Relaxed structures from a DFT study of Al(C2H5)3 adsorbed on Al-terminated RuAl(100) precovered with 11.2 F per nm²

They can include metastable forms and reference structures, such as a clean host or a free molecule. Learned potentials proposed many of the starting structures, and made any amorphous part.

A slab (Al49C6F12H15Ru36), relaxed in rev-vdW-DF2 with the first 48 atoms held:
118
Lattice="10.7907 0 0 -4.1503 9.9606 0 0 0 30" pbc="T T F"
Al 0 0 6
Al 4.15 0.83 6
Al 8.3 1.66 6
Al 1.66 2.49 6
Al 5.81 3.32 6
Al -0.83 4.15 6
Al 3.32 4.98 6
Al 7.471 5.81 6
Al 0.83 6.64 6
Al 4.98 7.471 6
Al -1.66 8.3 6
Al 2.49 9.131 6
Ru 2.075 0.415 7.496
Ru 6.225 1.245 7.496
Ru -0.415 2.075 7.496
Ru 3.735 2.905 7.496
Ru 7.886 3.735 7.496
Ru 1.245 4.565 7.496
Ru 5.395 5.395 7.496
Ru -1.245 6.225 7.496
Ru 2.905 7.056 7.496
Ru 7.055 7.886 7.496
Ru 0.415 8.716 7.496
Ru 4.565 9.546 7.496
Al 0 0 8.993
Al 4.15 0.83 8.993
Al 8.3 1.66 8.993
Al 1.66 2.49 8.993
Al 5.81 3.32 8.993
Al -0.83 4.15 8.993
Al 3.32 4.98 8.993
Al 7.471 5.81 8.993
Al 0.83 6.64 8.993
Al 4.98 7.471 8.993
Al -1.66 8.3 8.993
Al 2.49 9.131 8.993
Ru 2.075 0.415 10.489
Ru 6.225 1.245 10.489
Ru -0.415 2.075 10.489
Ru 3.735 2.905 10.489
Ru 7.886 3.735 10.489
Ru 1.245 4.565 10.489
Ru 5.395 5.395 10.489
Ru -1.245 6.225 10.489
Ru 2.905 7.056 10.489
Ru 7.055 7.886 10.489
Ru 0.415 8.716 10.489
Ru 4.565 9.546 10.489
Al -0.83 4.152 11.908
Al 0.007 0.017 11.998
Al 4.127 0.841 11.979
Al 8.264 1.639 11.972
Al 1.653 2.496 11.985
Al 5.821 3.292 12.014
Al 3.304 4.968 11.997
Al 7.473 5.815 11.986
Al 0.831 6.684 11.975
Al 4.991 7.465 11.983
Al -1.632 8.299 11.995
Al 2.515 9.114 11.964
Ru 2.06 0.445 13.536
Ru 6.213 1.158 13.504
Ru -0.509 2.142 13.463
Ru 3.712 2.907 13.534
Ru 7.98 3.74 13.489
Ru 1.15 4.625 13.462
Ru 5.4 5.384 13.473
Ru -1.214 6.124 13.515
Ru 2.922 7.063 13.495
Ru 7.06 7.883 13.484
Ru 0.503 8.761 13.52
Ru 4.565 9.532 13.496
Al -1.63 8.287 14.75
Al 0.003 0.017 14.914
Al 4.112 0.856 14.94
Al 1.591 2.547 14.857
Al 5.817 3.303 14.883
Al 3.311 4.968 14.915
Al 8.222 1.596 15.083
Al 7.44 5.809 15.056
Al 0.881 6.72 15.085
Al 5.108 7.375 15.07
Al 2.747 8.95 15.345
Al -0.809 4.144 15.628
F 7.324 0.503 16.332
F 9.018 2.655 16.343
F 0.69 3.153 16.316
F 6.31 6.595 16.3
F 8.521 5.102 16.364
F 0.173 5.621 16.371
F 1.525 7.974 16.358
F 4.093 8.07 16.376
F 10.713 0.079 16.604
F 6.002 3.286 16.563
F 3.186 5.073 16.594
F 4.217 0.712 16.698
H -1.265 8.288 16.76
C -1.721 8.167 17.797
H -2.677 8.709 17.779
H -1.923 7.088 17.883
H 1.705 1.648 18.2
H 2.929 2.959 18.227
Al 3.985 0.65 18.587
H 6.179 1.906 18.625
H 2.755 9.386 18.743
C 2.565 2.063 18.759
C -0.728 8.713 18.816
H 0.156 8.055 18.867
C 5.761 1.197 19.358
C 6.699 0.028 19.64
H -1.208 8.648 19.812
H 7.68 0.383 20.008
C 2.174 2.391 20.195
H 1.36 3.137 20.233
H 5.536 1.768 20.276
H 2.146 9.309 20.406
H 1.815 1.504 20.741
H 3.017 2.815 20.762

A slab (Al49C6F12H15Ru36), relaxed in rev-vdW-DF2 with the first 48 atoms held:
118
Lattice="10.7907 0 0 -4.1503 9.9606 0 0 0 30" pbc="T T F"
Al 0 0 6
Al 4.15 0.83 6
Al 8.3 1.66 6
Al 1.66 2.49 6
Al 5.81 3.32 6
Al -0.83 4.15 6
Al 3.32 4.98 6
Al 7.471 5.81 6
Al 0.83 6.64 6
Al 4.98 7.471 6
Al -1.66 8.3 6
Al 2.49 9.131 6
Ru 2.075 0.415 7.496
Ru 6.225 1.245 7.496
Ru -0.415 2.075 7.496
Ru 3.735 2.905 7.496
Ru 7.886 3.735 7.496
Ru 1.245 4.565 7.496
Ru 5.395 5.395 7.496
Ru -1.245 6.225 7.496
Ru 2.905 7.056 7.496
Ru 7.055 7.886 7.496
Ru 0.415 8.716 7.496
Ru 4.565 9.546 7.496
Al 0 0 8.993
Al 4.15 0.83 8.993
Al 8.3 1.66 8.993
Al 1.66 2.49 8.993
Al 5.81 3.32 8.993
Al -0.83 4.15 8.993
Al 3.32 4.98 8.993
Al 7.471 5.81 8.993
Al 0.83 6.64 8.993
Al 4.98 7.471 8.993
Al -1.66 8.3 8.993
Al 2.49 9.131 8.993
Ru 2.075 0.415 10.489
Ru 6.225 1.245 10.489
Ru -0.415 2.075 10.489
Ru 3.735 2.905 10.489
Ru 7.886 3.735 10.489
Ru 1.245 4.565 10.489
Ru 5.395 5.395 10.489
Ru -1.245 6.225 10.489
Ru 2.905 7.056 10.489
Ru 7.055 7.886 10.489
Ru 0.415 8.716 10.489
Ru 4.565 9.546 10.489
Al 4.983 7.471 11.908
Al 0.041 0.018 11.977
Al 4.168 0.813 11.979
Al 8.297 1.64 11.996
Al 1.636 2.503 11.962
Al 5.779 3.32 12.014
Al -0.841 4.158 11.983
Al 3.315 4.938 11.973
Al 7.473 5.815 11.986
Al 0.843 6.652 11.997
Al -1.673 8.328 11.996
Al 2.499 9.126 11.984
Ru 2.085 0.516 13.525
Ru 6.237 1.226 13.53
Ru -0.414 2.094 13.496
Ru 3.658 2.859 13.507
Ru 7.872 3.736 13.474
Ru 1.232 4.555 13.49
Ru 5.363 5.483 13.489
Ru -1.252 6.229 13.483
Ru 3.005 6.995 13.464
Ru 6.952 7.877 13.515
Ru 0.448 8.712 13.534
Ru 4.657 9.479 13.464
Al -1.682 8.325 14.753
Al 4.196 0.801 14.941
Al 8.293 1.646 14.913
Al 5.791 3.32 14.885
Al 0.844 6.646 14.903
Al 2.567 9.09 14.853
Al 0.052 0.078 15.087
Al -0.971 4.234 15.07
Al 3.291 4.888 15.083
Al 7.477 5.785 15.056
Al 1.391 2.656 15.347
Al 4.953 7.499 15.631
F 2.619 3.641 16.327
F 8.637 5.044 16.3
F 3.955 6.037 16.345
F 3.451 8.507 16.329
F 0.965 1.153 16.364
F 0.059 3.559 16.374
F 6.405 6.517 16.358
F 5.939 8.968 16.375
F 8.428 1.571 16.593
F 5.694 3.48 16.565
F 0.921 6.554 16.592
F 4.091 0.81 16.707
H -1.824 8.713 16.763
H -0.861 7.536 17.719
C -1.724 8.213 17.781
H -2.642 7.613 17.882
H 6.582 0.508 18.207
H 1.691 7.991 18.412
Al 4.059 0.672 18.601
H 2.679 2.792 18.796
H 4.419 3.203 18.8
C -1.563 9.306 18.832
H -2.515 9.855 18.943
C 5.955 0.138 19.038
C 3.658 2.539 19.24
C 1.983 8.602 19.279
H 3.041 8.357 19.493
H -1.392 8.804 19.803
H 6.237 0.727 19.928
H 1.397 8.252 20.142
C 3.622 2.623 20.761
H 3.361 3.641 21.102
H 2.873 1.944 21.2
H 4.597 2.38 21.211

A slab (Al49C6F12H15Ru36), relaxed in rev-vdW-DF2 with the first 48 atoms held:
118
Lattice="10.7907 0 0 -4.1503 9.9606 0 0 0 30" pbc="T T F"
Al 0 0 6
Al 4.15 0.83 6
Al 8.3 1.66 6
Al 1.66 2.49 6
Al 5.81 3.32 6
Al -0.83 4.15 6
Al 3.32 4.98 6
Al 7.471 5.81 6
Al 0.83 6.64 6
Al 4.98 7.471 6
Al -1.66 8.3 6
Al 2.49 9.131 6
Ru 2.075 0.415 7.496
Ru 6.225 1.245 7.496
Ru -0.415 2.075 7.496
Ru 3.735 2.905 7.496
Ru 7.886 3.735 7.496
Ru 1.245 4.565 7.496
Ru 5.395 5.395 7.496
Ru -1.245 6.225 7.496
Ru 2.905 7.056 7.496
Ru 7.055 7.886 7.496
Ru 0.415 8.716 7.496
Ru 4.565 9.546 7.496
Al 0 0 8.993
Al 4.15 0.83 8.993
Al 8.3 1.66 8.993
Al 1.66 2.49 8.993
Al 5.81 3.32 8.993
Al -0.83 4.15 8.993
Al 3.32 4.98 8.993
Al 7.471 5.81 8.993
Al 0.83 6.64 8.993
Al 4.98 7.471 8.993
Al -1.66 8.3 8.993
Al 2.49 9.131 8.993
Ru 2.075 0.415 10.489
Ru 6.225 1.245 10.489
Ru -0.415 2.075 10.489
Ru 3.735 2.905 10.489
Ru 7.886 3.735 10.489
Ru 1.245 4.565 10.489
Ru 5.395 5.395 10.489
Ru -1.245 6.225 10.489
Ru 2.905 7.056 10.489
Ru 7.055 7.886 10.489
Ru 0.415 8.716 10.489
Ru 4.565 9.546 10.489
Al -0.867 4.132 11.883
Al 0.844 6.675 11.917
Al 0.003 0.025 11.992
Al 4.141 0.824 11.995
Al 8.268 1.642 11.986
Al 1.662 2.497 11.985
Al 5.812 3.294 12.014
Al 3.295 4.973 11.992
Al 7.488 5.811 12.004
Al 4.997 7.457 11.98
Al -1.616 8.294 12.02
Al 2.501 9.159 11.954
Ru 2.055 0.425 13.532
Ru 6.226 1.185 13.534
Ru -0.484 2.151 13.463
Ru 7.946 3.736 13.504
Ru 1.05 4.649 13.468
Ru 5.399 5.388 13.494
Ru -1.12 6.108 13.519
Ru 2.894 7.127 13.452
Ru 7.078 7.893 13.466
Ru 0.518 8.667 13.546
Ru 4.57 9.519 13.492
Ru 3.699 2.92 13.556
Al 4.116 0.821 14.826
Al 3.28 5.006 14.794
Al 0.005 0.02 14.919
Al 1.592 2.543 14.864
Al 5.808 3.304 14.885
Al -1.631 8.282 14.894
Al 7.46 5.861 15.032
Al 8.271 1.59 15.062
Al 5.12 7.401 15.05
Al 2.753 9.032 15.342
Al 1.074 6.602 15.365
Al -0.831 4.121 15.654
F 8.437 5.049 16.334
F 2.55 5.616 16.301
F 6.293 6.606 16.289
F 4.075 8.07 16.349
F 7.364 0.543 16.373
F 9.035 2.643 16.367
F 0.738 3.139 16.351
F 1.524 8.082 16.404
F 0.031 5.591 16.471
F 10.674 0.095 16.599
F -1.567 8.083 16.571
F 5.9 3.259 16.665
H 4.537 0.791 16.755
H 3.106 1.622 17.497
C 3.912 0.895 17.7
H -0.693 9.865 17.841
H 3.51 4.458 18.308
H 4.872 5.599 18.375
Al 5.692 3.162 18.577
H 8.481 1.586 18.686
H 8.049 4.14 18.681
C 4.871 1.355 18.792
C 4.439 4.704 18.854
H 5.639 0.579 18.951
C 7.516 3.447 19.355
C 8.317 2.168 19.605
H 4.293 1.396 19.736
H 9.317 2.389 20.021
H 7.813 1.506 20.325
H 7.354 3.999 20.298
C 4.138 4.966 20.33
H 3.412 5.787 20.461
H 3.708 4.082 20.829
H 5.044 5.251 20.887

A slab (Al49C6F12H15Ru36), relaxed in rev-vdW-DF2 with the first 48 atoms held:
118
Lattice="10.7907 0 0 -4.1503 9.9606 0 0 0 30" pbc="T T F"
Al 0 0 6
Al 4.15 0.83 6
Al 8.3 1.66 6
Al 1.66 2.49 6
Al 5.81 3.32 6
Al -0.83 4.15 6
Al 3.32 4.98 6
Al 7.471 5.81 6
Al 0.83 6.64 6
Al 4.98 7.471 6
Al -1.66 8.3 6
Al 2.49 9.131 6
Ru 2.075 0.415 7.496
Ru 6.225 1.245 7.496
Ru -0.415 2.075 7.496
Ru 3.735 2.905 7.496
Ru 7.886 3.735 7.496
Ru 1.245 4.565 7.496
Ru 5.395 5.395 7.496
Ru -1.245 6.225 7.496
Ru 2.905 7.056 7.496
Ru 7.055 7.886 7.496
Ru 0.415 8.716 7.496
Ru 4.565 9.546 7.496
Al 0 0 8.993
Al 4.15 0.83 8.993
Al 8.3 1.66 8.993
Al 1.66 2.49 8.993
Al 5.81 3.32 8.993
Al -0.83 4.15 8.993
Al 3.32 4.98 8.993
Al 7.471 5.81 8.993
Al 0.83 6.64 8.993
Al 4.98 7.471 8.993
Al -1.66 8.3 8.993
Al 2.49 9.131 8.993
Ru 2.075 0.415 10.489
Ru 6.225 1.245 10.489
Ru -0.415 2.075 10.489
Ru 3.735 2.905 10.489
Ru 7.886 3.735 10.489
Ru 1.245 4.565 10.489
Ru 5.395 5.395 10.489
Ru -1.245 6.225 10.489
Ru 2.905 7.056 10.489
Ru 7.055 7.886 10.489
Ru 0.415 8.716 10.489
Ru 4.565 9.546 10.489
Al -0.827 4.155 11.9
Al 0.028 0.022 11.988
Al 4.141 0.817 12.001
Al 8.266 1.652 11.97
Al 1.667 2.464 11.973
Al 5.821 3.31 12.009
Al 3.308 4.972 11.995
Al 7.44 5.817 11.96
Al 0.818 6.679 11.992
Al 4.979 7.467 11.988
Al -1.612 8.309 12.028
Al 2.498 9.12 11.99
Ru 1.167 4.55 13.424
Ru 2.072 0.426 13.548
Ru 6.222 1.215 13.496
Ru -0.5 2.151 13.462
Ru 3.717 2.905 13.525
Ru 7.996 3.772 13.486
Ru 5.393 5.403 13.482
Ru -1.302 6.133 13.466
Ru 2.904 7.049 13.505
Ru 7.068 7.883 13.481
Ru 4.603 9.549 13.461
Ru 0.523 8.737 13.643
Al 0.013 0.02 14.921
Al 1.599 2.514 14.874
Al 5.823 3.336 14.88
Al 3.302 4.953 14.916
Al 0.783 6.577 14.887
Al -1.631 8.296 14.921
Al 4.119 0.869 14.958
Al 8.258 1.638 15.066
Al 7.388 5.852 15.098
Al 5.041 7.431 15.066
Al 2.725 9.113 15.145
Al -0.793 4.149 15.63
F 7.351 0.57 16.295
F 0.723 3.143 16.334
F 8.527 5.145 16.338
F 0.202 5.628 16.332
F 6.219 6.665 16.305
F 3.836 8.054 16.291
F 9.036 2.697 16.351
F 10.603 0.059 16.596
F 6.045 3.352 16.555
F 3.2 5.046 16.596
F -1.626 8.135 16.605
F 4.091 1.008 16.725
H 1.085 8.532 17.075
C 1.236 8.728 18.167
H 2.308 8.959 18.294
H -2.273 9.672 18.365
Al 4.292 0.396 18.499
H 7.117 1.883 18.51
H 1.508 6.601 18.68
H -0.173 7.171 18.793
H 4.788 2.841 18.883
H 1.985 1.377 19.019
C 0.876 7.462 18.956
C 2.371 0.348 19.119
C 6.668 1.904 19.512
C 5.154 1.976 19.461
H 7.079 2.798 20.021
H 1.012 7.624 20.037
H 7.03 1.027 20.07
H 4.69 1.991 20.46
C -1.955 9.769 20.53
H -1.572 8.742 20.63
H -3.023 9.737 20.812
H 2.701 0.432 21.284

A slab (Al49C6F12H15Ru36), relaxed in rev-vdW-DF2 with the first 48 atoms held:
118
Lattice="10.7907 0 0 -4.1503 9.9606 0 0 0 30" pbc="T T F"
Al 0 0 6
Al 4.15 0.83 6
Al 8.3 1.66 6
Al 1.66 2.49 6
Al 5.81 3.32 6
Al -0.83 4.15 6
Al 3.32 4.98 6
Al 7.471 5.81 6
Al 0.83 6.64 6
Al 4.98 7.471 6
Al -1.66 8.3 6
Al 2.49 9.131 6
Ru 2.075 0.415 7.496
Ru 6.225 1.245 7.496
Ru -0.415 2.075 7.496
Ru 3.735 2.905 7.496
Ru 7.886 3.735 7.496
Ru 1.245 4.565 7.496
Ru 5.395 5.395 7.496
Ru -1.245 6.225 7.496
Ru 2.905 7.056 7.496
Ru 7.055 7.886 7.496
Ru 0.415 8.716 7.496
Ru 4.565 9.546 7.496
Al 0 0 8.993
Al 4.15 0.83 8.993
Al 8.3 1.66 8.993
Al 1.66 2.49 8.993
Al 5.81 3.32 8.993
Al -0.83 4.15 8.993
Al 3.32 4.98 8.993
Al 7.471 5.81 8.993
Al 0.83 6.64 8.993
Al 4.98 7.471 8.993
Al -1.66 8.3 8.993
Al 2.49 9.131 8.993
Ru 2.075 0.415 10.489
Ru 6.225 1.245 10.489
Ru -0.415 2.075 10.489
Ru 3.735 2.905 10.489
Ru 7.886 3.735 10.489
Ru 1.245 4.565 10.489
Ru 5.395 5.395 10.489
Ru -1.245 6.225 10.489
Ru 2.905 7.056 10.489
Ru 7.055 7.886 10.489
Ru 0.415 8.716 10.489
Ru 4.565 9.546 10.489
Al -0.807 4.153 11.879
Al 7.427 5.831 11.898
Al 4.184 0.817 12.013
Al 8.272 1.677 11.998
Al 1.698 2.459 11.957
Al 5.837 3.306 12.011
Al 3.308 4.96 11.988
Al 0.788 6.659 12.015
Al 4.968 7.507 11.975
Al -1.638 8.288 12.019
Al 2.477 9.137 12.006
Al -4.13 9.952 12.01
Ru -0.382 2.163 13.445
Ru 1.18 4.493 13.446
Ru 2.101 0.413 13.503
Ru 3.737 2.889 13.504
Ru 8.019 3.887 13.463
Ru 5.402 5.464 13.457
Ru -1.402 6.085 13.503
Ru 2.9 7.021 13.482
Ru 7.061 7.808 13.526
Ru 4.589 9.572 13.483
Ru 6.232 1.223 13.639
Ru 0.431 8.74 13.623
Al 5.828 3.356 14.805
Al 0.761 6.581 14.844
Al 0.017 0.006 14.886
Al 8.35 1.753 14.86
Al 3.303 4.963 14.882
Al -1.667 8.276 14.948
Al 2.583 9.054 14.954
Al 1.672 2.467 15.063
Al 4.92 7.54 15.079
Al 4.105 0.88 15.186
Al 7.147 5.697 15.408
Al -0.856 4.19 15.645
F 2.777 1.738 16.309
F 8.883 2.689 16.328
F 0.556 3.189 16.349
F 6.268 4.193 16.32
F 0.206 5.649 16.295
F 3.688 8.377 16.296
F 6.04 6.828 16.393
F 8.564 5.231 16.459
F 10.675 0.114 16.566
F 3.243 4.991 16.57
F -1.685 8.172 16.633
F 4.883 0.499 16.787
H 1.221 7.809 17.241
H 6.57 2.36 18.27
H 4.388 3.775 18.331
C 1.351 7.622 18.327
H 2.04 6.766 18.412
H -1.592 9.724 18.406
Al 4.905 0.543 18.706
H 2.153 2.315 18.69
H 0.361 7.302 18.689
H 2.892 9.103 18.744
C 1.849 8.88 19.039
C 5.823 2.294 19.086
C 2.954 0.358 19.248
C 5.02 3.58 19.21
H 5.679 4.46 19.32
C 2.127 1.597 19.522
H 1.062 1.329 19.667
H 6.39 2.081 20.012
H 4.363 3.561 20.092
H 1.877 8.71 20.131
H -1.131 9.659 20.132
H 2.453 2.121 20.432

A slab (Al49C6F12H15Ru36), relaxed in rev-vdW-DF2 with the first 48 atoms held:
118
Lattice="10.7907 0 0 -4.1503 9.9606 0 0 0 30" pbc="T T F"
Al 0 0 6
Al 4.15 0.83 6
Al 8.3 1.66 6
Al 1.66 2.49 6
Al 5.81 3.32 6
Al -0.83 4.15 6
Al 3.32 4.98 6
Al 7.471 5.81 6
Al 0.83 6.64 6
Al 4.98 7.471 6
Al -1.66 8.3 6
Al 2.49 9.131 6
Ru 2.075 0.415 7.496
Ru 6.225 1.245 7.496
Ru -0.415 2.075 7.496
Ru 3.735 2.905 7.496
Ru 7.886 3.735 7.496
Ru 1.245 4.565 7.496
Ru 5.395 5.395 7.496
Ru -1.245 6.225 7.496
Ru 2.905 7.056 7.496
Ru 7.055 7.886 7.496
Ru 0.415 8.716 7.496
Ru 4.565 9.546 7.496
Al 0 0 8.993
Al 4.15 0.83 8.993
Al 8.3 1.66 8.993
Al 1.66 2.49 8.993
Al 5.81 3.32 8.993
Al -0.83 4.15 8.993
Al 3.32 4.98 8.993
Al 7.471 5.81 8.993
Al 0.83 6.64 8.993
Al 4.98 7.471 8.993
Al -1.66 8.3 8.993
Al 2.49 9.131 8.993
Ru 2.075 0.415 10.489
Ru 6.225 1.245 10.489
Ru -0.415 2.075 10.489
Ru 3.735 2.905 10.489
Ru 7.886 3.735 10.489
Ru 1.245 4.565 10.489
Ru 5.395 5.395 10.489
Ru -1.245 6.225 10.489
Ru 2.905 7.056 10.489
Ru 7.055 7.886 10.489
Ru 0.415 8.716 10.489
Ru 4.565 9.546 10.489
Al 4.125 0.847 12.006
Al 8.299 1.679 11.977
Al 1.661 2.491 11.987
Al 5.815 3.321 11.979
Al -0.816 4.142 12.004
Al 3.339 4.995 11.958
Al 7.47 5.811 11.999
Al 0.813 6.634 11.978
Al 4.99 7.462 12.006
Al -1.659 8.295 11.98
Al 2.491 9.129 11.982
Al 6.635 9.937 11.957
Ru 2.005 0.392 13.499
Ru 6.229 1.256 13.473
Ru -0.406 1.996 13.492
Ru 3.731 2.981 13.5
Ru 7.873 3.737 13.509
Ru 1.321 4.588 13.497
Ru 5.394 5.37 13.504
Ru -1.249 6.235 13.51
Ru 2.885 7.032 13.47
Ru 7.077 7.896 13.502
Ru 0.407 8.707 13.475
Ru 4.579 9.571 13.465
Al -0.799 4.127 14.816
Al 4.135 0.841 14.878
Al 1.67 2.484 14.929
Al 2.48 9.138 14.896
Al 7.459 5.82 15.03
Al 4.961 7.481 14.996
Al 8.262 1.685 15.054
Al 5.813 3.268 15.077
Al 0.793 6.665 15.061
Al -1.614 8.32 15.074
Al 3.407 5.111 15.315
Al 6.555 9.827 15.306
F 9.547 1.092 16.272
F 7.047 2.48 16.297
F 4.58 3.932 16.312
F 1.829 5.712 16.285
F 4.242 6.437 16.322
F -0.411 7.49 16.297
F 5.646 8.552 16.316
F -2.7 9.206 16.309
F 4.17 0.826 16.559
F 1.595 2.537 16.614
F -0.755 4.066 16.633
F 2.625 9.053 16.573
C 7.685 5.684 17.086
H -2.062 6.06 17.142
H 7.631 4.578 17.184
H 5.78 6.053 18.094
H 6.865 7.455 18.065
C 6.83 6.362 18.162
Al -1.335 4.415 18.333
H 8.609 2.021 18.456
H -0.021 6.621 18.582
H 6.433 3.313 18.857
C 8.572 2.873 19.155
C -0.172 5.724 19.203
H 7.175 6.114 19.18
H 0.823 5.243 19.262
C 7.132 3.059 19.669
H 9.227 2.585 19.999
H 6.752 2.136 20.132
H 7.063 3.857 20.424
C -0.641 6.125 20.615
H -1.587 6.687 20.585
H 0.097 6.766 21.12
H -0.804 5.248 21.262

A slab (Al48F12Ru36), relaxed in rev-vdW-DF2 with the first 48 atoms held:
96
Lattice="10.7907 0 0 -4.1503 9.9606 0 0 0 30" pbc="T T F"
Al 0 0 6
Al 4.15 0.83 6
Al 8.3 1.66 6
Al 1.66 2.49 6
Al 5.81 3.32 6
Al -0.83 4.15 6
Al 3.32 4.98 6
Al 7.471 5.81 6
Al 0.83 6.64 6
Al 4.98 7.471 6
Al -1.66 8.3 6
Al 2.49 9.131 6
Ru 2.075 0.415 7.496
Ru 6.225 1.245 7.496
Ru -0.415 2.075 7.496
Ru 3.735 2.905 7.496
Ru 7.886 3.735 7.496
Ru 1.245 4.565 7.496
Ru 5.395 5.395 7.496
Ru -1.245 6.225 7.496
Ru 2.905 7.056 7.496
Ru 7.055 7.886 7.496
Ru 0.415 8.716 7.496
Ru 4.565 9.546 7.496
Al 0 0 8.993
Al 4.15 0.83 8.993
Al 8.3 1.66 8.993
Al 1.66 2.49 8.993
Al 5.81 3.32 8.993
Al -0.83 4.15 8.993
Al 3.32 4.98 8.993
Al 7.471 5.81 8.993
Al 0.83 6.64 8.993
Al 4.98 7.471 8.993
Al -1.66 8.3 8.993
Al 2.49 9.131 8.993
Ru 2.075 0.415 10.489
Ru 6.225 1.245 10.489
Ru -0.415 2.075 10.489
Ru 3.735 2.905 10.489
Ru 7.886 3.735 10.489
Ru 1.245 4.565 10.489
Ru 5.395 5.395 10.489
Ru -1.245 6.225 10.489
Ru 2.905 7.056 10.489
Ru 7.055 7.886 10.489
Ru 0.415 8.716 10.489
Ru 4.565 9.546 10.489
Al 3.328 4.992 11.949
Al 6.633 9.95 11.949
Al 4.129 0.844 12.013
Al 8.3 1.661 11.965
Al 1.656 2.493 11.996
Al 5.811 3.319 11.974
Al -0.807 4.135 12.011
Al 7.464 5.815 11.973
Al 0.829 6.641 11.965
Al 4.983 7.469 12.008
Al -1.659 8.301 11.975
Al 2.498 9.126 11.993
Ru 2.002 0.388 13.498
Ru 6.239 1.258 13.482
Ru -0.422 1.997 13.507
Ru 3.732 2.983 13.498
Ru 7.882 3.699 13.477
Ru 1.315 4.602 13.507
Ru 5.355 5.365 13.5
Ru -1.213 6.243 13.477
Ru 2.886 7.019 13.486
Ru 7.068 7.934 13.5
Ru 0.408 8.698 13.482
Ru 4.591 9.578 13.486
Al 7.477 5.806 14.705
Al 4.137 0.839 14.872
Al 1.659 2.491 14.917
Al -0.816 4.141 14.883
Al 2.484 9.134 14.897
Al 4.958 7.486 15.026
Al 8.273 1.687 15.114
Al 5.827 3.263 15.098
Al 0.795 6.656 15.113
Al -1.601 8.307 15.098
Al 3.407 5.104 15.368
Al 6.56 9.833 15.368
F 9.557 1.063 16.304
F 7.061 2.502 16.299
F 4.564 3.902 16.302
F 1.864 5.712 16.304
F 4.302 6.405 16.343
F -0.424 7.46 16.299
F 5.704 8.506 16.343
F -2.676 9.227 16.302
F 4.183 0.808 16.548
F -1.032 4.284 16.549
F 1.608 2.528 16.592
F 2.656 9.018 16.567
